DFT results

* Hg3Zn4Se7 [I-4m2]: r2SCAN lowest optical phonon at the zone centre (negative if imaginary) 19.98 cm⁻¹, mean lattice thermal conductivity at 300 K 1.690 W/(m K), lattice thermal conductivity across the c axis at 300 K 2.065 W/(m K), mean lattice thermal conductivity at 300 K with a single isotope of each element 1.708 W/(m K)
* SnSi7 [Cm]: r2SCAN lowest optical phonon at the zone centre (negative if imaginary) 77.06 cm⁻¹